| Crystal | Symmetry | Case | Method | Remark | Result |
|---|---|---|---|---|---|
| pristine W(110) | - | surface W atom (bonded to 10 W, and to O of the adsorbate; 0.1 Å above the adsorbate-free surface's top heavy atom) beside reacted CoCp(CO)2 (split into C6H5CoO (on W) and CO (on W)), surface coverage 0.88 nm⁻² | PBEsol ΔSCF on r2SCAN+rVV10 geometries | its lab check passed, but had no case like this; other products may be lower | core-level W 4f7/2 binding energy (from the Fermi level, calibrated to one measured line) 31.41 eV; core-level W 4f7/2 binding-energy shift (relative to the substrate's own line) 0.02 eV |
| tetragonal rutile SnO₂ | - | Er-on-Sn substitution, -1 charge state, 1 × 10²⁰ defects per cm³, at 300 K within the relaxation time approximation, excluding scattering by free carriers | PBEsol (partly with r2SCAN force constants) + T-matrix and Boltzmann transport | the same calculation in r2SCAN missed its lab check on dopants that give free carriers; the defect's scattering is probably a little low | phonon frequency (below which 50% of the heat is carried) 2.9 THz; phonon mean free path (below which 50% of the heat is carried) 51 nm |
| non-crystalline In–Ga–Zn oxide with [In]:[Ga]:[Zn] = 4:2:3 | - | In atom (bonded to 6 O at 2.12 to 2.38 Å), melt-quench model no. 2, without defects | HSE06 on r2SCAN geometries | such values missed their lab check, which had only other elements; a learned potential made the glass; the sign means little, as η is near 1 | quadrupole coupling C_Q of ¹¹⁵In 191 MHz |
| gas-phase dissociative electron attachment e⁻ + SiH2(SiMe3) → SiH2⁻ + SiMe3 | - | - | B2GP-PLYP-D3(BJ)//ωB97X-D3(BJ) | not checked against measurements | thermochemical threshold energy at 0 K 1.57 eV |
| short-circuited WN(0001)/ZrO2(001)/WN(0001) capacitor with a polar Pca2_1 film and W-terminated electrodes | - | sharp-interface monodomain model, 8 cation planes, WN (NiAs prototype) strained to the film's in-plane cell, cubic fluorite reference for P | PBEsol on r2SCAN+rVV10 geometries | not checked against measurements; the electrode is strained by up to 6.8% | out-of-plane electric field in the film (negative if it opposes the polarization) -0.2 MV/cm |
| NH3* → NH2* + H* on Mo(110) precovered with 10.7 O/nm² | - | surface cell area 1.12 nm² | harmonic transition-state theory on rev-vdW-DF2 | this method missed its lab check on clean surfaces' barriers; the layer has a lower arrangement that the search missed; the barrier may be too high, as the path starts above the reactants' lowest state | log10 of the forward rate constant in s⁻¹ (200 °C) 1.1; log10 of the forward rate constant in s⁻¹ (300 °C) 3.1; log10 of the forward rate constant in s⁻¹ (400 °C) 4.4 |
| an isolated pair of neutral B and Cs atoms | - | lowest electronic state found, relative to the separate atoms | scalar-relativistic MP2 | not checked against measurements | interaction energy (0.6 Å apart) 365.3 eV; interaction energy (0.7 Å apart) 225.8 eV; interaction energy (0.8 Å apart) 147.7 eV; interaction energy (0.9 Å apart) 99.96 eV; interaction energy (1 Å apart) 67.98 eV; interaction energy (1.1 Å apart) 45.80 eV |
| WCl⁺ formation from gas-phase WFCl (e⁻ + WFCl → WCl⁺ + F + 2e⁻) | - | - | PBE0-D3(BJ)//ωB97X-D3(BJ) | not checked against measurements; a ground state's spin is unsure | thermochemical threshold energy at 0 K 13.62 eV |
| a free-standing (100) film of 8 cation layers cut from rock salt (Fm-3m) MgO | - | 2×2 cell, with 1 NH3 taken up on each face per 35 Å² cell | r2SCAN+rVV10 | not checked against measurements | surface energy (mean of both faces, relative to the crystal and free NH3 at 0 K) 1.01 J/m2; energy relative to the bulk rock salt (Fm-3m) phase and free NH3 at 0 K 137.6 meV per cation |
| non-crystalline In–Ga–Zn oxide with [In]:[Ga]:[Zn] = 1:3:6 | - | O atom (neighbours Zn at 1.90 Å (which has 2 O), Zn at 2.08 Å (4 O), Zn at 2.12 Å (4 O), Zn at 2.18 Å (4 O), Zn at 2.23 Å (5 O); 3.05 Å from the defect) at an O vacancy (charge +1; the missing O was bonded to 1 Ga and 3 Zn; nearest metals Zn at 1.7 Å, Zn at 2.0 Å, Zn at 2.6 Å, Ga at 2.7 Å and Ga at 3.4 Å) | r²SCAN | not checked against measurements; a learned potential made the glass; this form is never the stable one in HSE06 | isotropic ¹⁷O hyperfine coupling -43.8 MHz; principal ¹⁷O hyperfine value (smallest in size) -32.5 MHz; principal ¹⁷O hyperfine value (middle in size) -33.3 MHz; principal ¹⁷O hyperfine value (largest in size) -65.5 MHz |
| otherwise hydrogen-terminated Si(110) surface | - | band of the bend of SiH bonded to three Si (4 modes per cell) at the reacting site before the step PH3(g) → PH2* + H* (at two bonded surface atoms (bare Si and bare Si)), cell area 1.3 nm² | r2SCAN+rVV10 | not checked against measurements; this method's intensities are noisy on Si and Ge, and weak ones by twofold or more | infrared intensity (per cell, field normal to the surface) 2.2 km/mol |
| free pair of neutral beryllium and scandium atoms | - | state: lowest found, energy reference: free atoms | scalar-relativistic LDA | not checked against measurements | interaction energy (2.2 Å apart) -0.975 eV |
| amorphous gallium zinc oxide with an atomic Ga:Zn ratio of 2:1 | - | O atom (bonded to 2 Ga and 1 Zn; 2.43 Å from the defect) at an O vacancy holding two H (charge 0; as two H on metals; the missing O was bonded to 3 Ga; nearest metals Ga at 1.6 Å, Ga at 2.2 Å, Ga at 3.1 Å, Zn at 3.2 Å and Ga at 3.3 Å) | LAK on r2SCAN geometries | such values missed their lab check; a learned potential made the glass; the sign means little, as η is near 1 | quadrupole coupling C_Q of ¹⁷O 3.27 MHz |
| Rh$_2$Si (rhodium silicide) | Pnma | chlorine substitutional on rhodium, 4c rhodium site, first neighbor a silicon atom 2.47 Å away | LAK + defect scattering theory | not checked against measurements | residual resistivity in the dilute limit (averaged over directions) 64.8 μΩ cm per at.% |
| gaseous SnCl4(OMe2) | - | name: tetrachloro(dimethyl ether)tin | B2GP-PLYP-D3(BJ)//ωB97X-D3(BJ) | not checked against measurements | vertical ionization energy 11.06 eV; adiabatic ionization energy (the cation is in loosely held pieces) 9.92 eV; vertical electron affinity 1.10 eV; adiabatic electron affinity (the anion is in loosely held pieces) 2.29 eV; anion vertical detachment energy (the anion is in loosely held pieces) 3.49 eV |
| ZrO2 | Pca21 | Ni on Zr's site | r2SCAN with HSE06 band edges | a further charge may be stable; this method missed its lab check | highest stable charge 2 e; lowest stable charge -4 e |
| N at the Σ5 [001] symmetric tilt grain boundary with (210) boundary plane in fcc Ir | - | interstitial solute, 3.03×10¹⁴ atoms/cm² | r²SCAN | the solute changed the boundary's structure | shortest N-Ir distance 1.96 Å; Bader charge of the N solute -0.86 e; expansion normal to the boundary, relative to the clean one 0.15 Å |
| aluminum replacing hafnium paired with a vacancy of oxygen at the 180-degree domain wall on (110) in polar orthorhombic (Pca21) HfO2 | - | with the tetragonal pattern reversed and the polar layers in register, charge +1, defect at (0, 0, 0) and (0.25, -0.25, 0.25) of the non-polar parent's cell, 3-fold O site, one defect per 73 Å² of wall, wall moving with oxygen crossing the cation plane | r2SCAN+rVV10 | not checked against measurements; depends on the cell's width | barrier for the same area of wall without the defect 0.264 eV |
| a-SiCN:H with 39 at.% H (modeled as Si36N22C28H54) | - | one Cl2 molecule, guest in the most stable position of one cell, its centre 2.69 Å from the nearest atom of the empty glass, nearest guest–host pair Cl–H at 2.37 Å | rev-vdW-DF2 on r2SCAN+rVV10 geometries | not checked against measurements; the glass is a bond-switching model; for the intact gas, which may also react with the glass | solution energy (from the free gas, negative if bound) -0.34 eV |
| glassy Ga2O3 | - | O atom (bonded to 3 Ga; 2.99 Å from the defect) at an O vacancy holding one H (charge +1; as H on metal; the missing O was bonded to 3 Ga; nearest metals Ga at 1.7 Å, Ga at 1.9 Å, Ga at 2.5 Å, Ga at 3.1 Å and Ga at 3.5 Å) | r²SCAN | such values missed their lab check; a learned potential made the glass | quadrupole coupling C_Q of ¹⁷O 6.61 MHz; field-gradient asymmetry η 0.33 |
| non-crystalline In–Ga–Zn oxide with [In]:[Ga]:[Zn] = 10:1:1 | - | O atom (bonded to 3 In and 1 Ga; 2.47 Å from the defect) at interstitial H (charge +1; as a hydroxyl; nearest metals In at 2.5 Å, In at 2.6 Å, In at 2.7 Å, In at 2.9 Å and In at 3.1 Å) | r²SCAN | not checked against measurements; a learned potential made the glass; includes a lasting rearrangement of the glass; without the cell's charged background, about 0.2 eV higher per unit of positive charge; with the core hole its sign may differ | initial-state O 1s binding-energy shift (relative to its element's mean in the defect-free film) 0.24 eV; initial-state O 1s binding-energy shift (relative to the same atom without the defect) 0.01 eV |
| acetylacetone (enol) adsorbed on fluorinated bixbyite Y2O3(111), with 3.1 bridging F per nm² | - | coverage 0.52 per nm², reacted: split into C5H7O2 (on Y) and H (on O), 1 O-H bond opened | RPBE-D3//r2SCAN+rVV10 | not checked against measurements; other products may be lower | reactive adsorption energy from the gas (negative if exothermic) -2.24 eV |
| aniline adsorbed on bare Ta(110) | - | coverage 0.81 per nm², intact | r2SCAN+rVV10 | - | shortest bond from adsorbate C to surface Ta 2.32 Å; shortest bond from adsorbate N to surface Ta 2.31 Å; shortest bond from adsorbate H to surface Ta 2.30 Å; largest change in C-C bond length on adsorption 0.069 Å; largest change in C-N bond length on adsorption 0.036 Å; largest change in C-H bond length on adsorption 0.023 Å |
| disordered RuO2 layer on Ru(0001), with 3.8 OH per nm² (a model of ruthenium's native oxide) | - | tricarbonyl(trimethylenemethane)ruthenium adsorbed on a full inhibitor layer of bis(dimethylamino)dimethylsilane (bound by SiMe2(NMe2)2 + H* → SiC4H12N* + C2H7N; 1.9 per nm²), less one molecule per cell,, 1.57 nm² cell, gas at 10 Pa | transition-state theory on optB88-vdW//r2SCAN+rVV10 | not checked against measurements; its electronic state is in doubt; one patch of a glass that a learned potential made; with estimated vibrations | log10 of the equilibrium fractional coverage by the intact molecule, ignoring reactions (250 °C) -4.9 |